Simulation summary

| Compound | Space group | Theory | Lowest zone-centre optic mode frequency (negative when imaginary) [cm^-1] | Phonon-induced electrical resistivity parallel to the basal plane at 300 K [μΩ cm] | ρph(300 K) along c [μΩ cm] | EPC constant λ | Electronic mean free path at T = 300 K [nm] |
|---|---|---|---|---|---|---|---|
| BaCu2Si | R-3m | GGA-PBEsol | 67.20 | 21.14 | 84.51 | 0.649 | 6.280 |